With HSE12, we obtain for the LiInSi2O6 pyroxene(001) surface (5.1 Å film) an electron affinity of 3.89 eV.
Calculations on a two-dimensional (2D) nanosheet of rhombohedral Y2CBr2 [R-3m] (1 layer) with LDA yield an electron affinity of 5.09 eV.
With optB86b-vdW, we obtain for the (11-20) surface of Ge2STe [R3m] (8.0 Å film) an electron affinity of 4.19 eV.
With HSE06, we obtain for the (010) surface of Rb5ClI4 [Immm] (10.8 Å film) an electron affinity of 1.35 eV.